First-principles data

cubic cadmium peroxide (Pa-3); rSCAN; calculated band gap: 1.86 eV